Simulation summary

- GaS3Sb3Te3 (space group Pm): r2SCAN+D3(BJ) mean distance from the Ga site to its 6 nearest neighbours 2.843 Å